At the r2SCAN meta-GGA level, FePd3Pt12 (space group P4/mmm) shows an unsigned on-site spin magnetic moment (Fe, w/ SOC) of 3.54 μB, an unsigned on-site spin magnetic moment (Pd, w/ SOC) of 0.11 μB and a total spin magnetic moment with spin-orbit coupling of 5.66 μB per formula unit.